Calculated properties

Within r2SCAN, the (110) surface of LaMg3 [Fm-3m] is found to have a r2SCAN E_ads(H2, molecular) of -0.22 eV.